1. low-cristobalite SiO$_{2}$(101) (single-silanol coverage: 4.9 nm⁻²), band of the Mo-O stretch of O bonded to Mo (the higher in wavenumber of 2 such; one mode per cell) at the reacting site after the step O-SiMe3* + MoO2Cl2 → O-MoO2Cl* + SiMe3Cl (earlier: SiMe3(NMe2) binds at O-H and loses NMe2 as HNMe2), 1.6 nm² cell: DFT-PBEsol (remark: the product may have lower forms) average bond length for the stretching mode 1.678 Å